Calculated properties

We ran HSE12 on monoclinic ZrNbSe2Te2 (space group P2/m) and found that its electronic density of states near the Fermi level (within about 0.2 eV) is 0.380 states/eV per atom.
We ran DFT-HSE06 on tetragonal Mg2YPt2 (space group I4/mmm) and found that its lowest zone-centre optic mode frequency (negative when imaginary) is 82.97 cm-1.
We ran SevenNet-0 (machine-learned potential) on tetragonal Pt6InGe (space group P4/mmm) and found that its shear modulus (VRH average) is 33.86 GPa, its polycrystalline Young's modulus (Hill) is 96.63 GPa, its single-crystal elastic constant C11 is 249.1 GPa, its single-crystal elastic constant C12 is 212.3 GPa, its single-crystal elastic constant C13 is 201.9 GPa and its single-crystal elastic constant C33 is 252.7 GPa.
When CuAgHgSiTe4 (space group I-4) is calculated with PET-OMat-S (machine-learned potential), the shear sound speed (polycrystalline) is 1.625 km s⁻¹ and the θD from elastic constants is 173.5 K.
When monoclinic Tl3In2Cl2Br3 (space group Cm) (under biaxial strain of +2.4% in the (001) plane, other dimensions fixed) is calculated with DFT-HSE06, the average distance from each atom to its closest neighbor is 3.298 Å, the minimum first-shell coordination distance d_min of In is 3.232 Å and the first-shell In bond distance (max.) is 3.429 Å.
We ran DFT-PBEsol on Rb3KI4 (space group Cmmm) (-2% biaxial strain in the (001) plane) and found that its cell volume per atom is 46.1 Å3/atom.
When orthorhombic Au3SF2 (space group Immm) is calculated with r²SCAN+D3(BJ), the lowest zone-centre optic mode frequency (negative when imaginary) is -62.01 cm-1.
When orthorhombic Hg2ZnSeTe2 (space group Imm2) (P = 4.5 GPa) is calculated with PBEsol0, the calculated band gap Eg is 1.09 eV.
We ran DFT-r2SCAN on orthorhombic Sc2PdLi (space group Immm) and found that its cell volume per atom is 18.4 Å3/atom.
We ran DFT-PBEsol on rhombohedral SrAg (space group R-3m) and found that its E_form is -0.20 eV/atom.
We ran PET-OMat-S (machine-learned potential) on Ni3AgN (space group Pm-3m) (+1.5% biaxial strain in the (001) plane) (remark: without LO-TO splitting) and found that its highest Γ-point phonon frequency is 537 cm-1.
We ran optB88-vdW on monoclinic Li2ScBiTe4 (space group P2/m) (remark: doubtful: it includes the strain energy of another functional's geometry) and found that its E_form is -0.88 eV/atom.
When WMoS3Te (space group P3m1) is calculated with DFT (LDA) (remark: doubtful: it includes the strain energy of another functional's geometry), the E_form is -0.78 eV/atom.
We ran DFT-PBEsol on rhombohedral RbNS3 (space group R3m) and found that its cell volume per atom is 24.4 Å3/atom.
We ran MACE-MPA-0 (machine-learned potential) on YbHgSn (space group P63mc) (+2% biaxial strain in the (0001) plane) (remark: without LO-TO splitting) and found that its highest Γ-point phonon frequency is 120 cm-1.
When Si3GeSn2 (space group P3m1) is calculated with DFT-r2SCAN (remark: doubtful: the gap is so narrow that the bands may be crossed or inverted), the calculated direct gap Eg,dir is 0.130 eV.
We ran rVV10 on GeSbTe3 (space group R-3) (remark: without LO-TO splitting) and found that its highest Γ-point phonon frequency is 265 cm-1.
We ran rVV10 on tetragonal La3YO4Br2I2 (space group I4mm) and found that its cell volume per atom is 23.9 Å3/atom.
We ran DFT (LDA) on D019 WCo3 (-2% [0001] uniaxial strain) and found that its total magnetic moment per atom is 0.04 Bohr magnetons per atom.
We ran MACE-MPA-0 (machine-learned potential) on monoclinic Ca2MgN2 (space group C2/m) (-1% (001) biaxial strain) and found that its lowest zone-centre optic mode frequency (negative when imaginary) is 139.7 cm-1.
When orthorhombic Zr3TiN4O2 (space group Amm2) is calculated with DFT-PBEsol (remark: doubtful: it relaxed to a cell whose proportions differ from the given one's by over 8%), the hole conductivity effective mass (directional harmonic mean) is 0.564 m0, the shear modulus (VRH average) is 39.12 GPa, the polycrystalline Young's modulus (Hill) is 108.5 GPa, the highest zone-center phonon frequency of the computed cell is 844.4 cm-1, the alloy formation enthalpy from the I4/mmm parent compounds Zr2N2O and Ti2N2O is 22.52 meV atom⁻¹ and the ν (Hill average) is 0.387.
When MgSn2S2Se (space group Immm) is calculated with DFT-r2SCAN (remark: without LO-TO splitting), the highest Γ-point phonon frequency is 213 cm-1.
We ran DFT-HSE06 on tetragonal BaAl2S4 (space group I422) and found that its cell volume per atom is 25.8 Å3/atom.
We ran DFT-PBEsol on RbAcS2 (space group P63/mmc) and found that its lowest zone-centre optic mode frequency (negative when imaginary) is 29.26 cm-1, its ⟨ε∞⟩ is 4.538, its long-wavelength index of refraction (isotropic average) is 2.130 and its optical birefringence (extraordinary minus ordinary) is -0.222.